Simulation summary

dissociation of adsorbed Hf(NH2)F2 into adsorbed Hf(NH)F2 and H on the Hf/N-terminated HfN(100) surface by rev-vdW-DF2 (remark: the barrier may be too low, as DFT didn't follow the whole path) -> N-H separation at the saddle point for the dissociating bond 1.41 Å, modulus of the imaginary harmonic frequency of the transition structure on a rigid slab 1342 cm-1, Bader charge on the adsorbate in the transition state (net) -0.77 e, zero-point energy correction to the forward activation energy -0.16 eV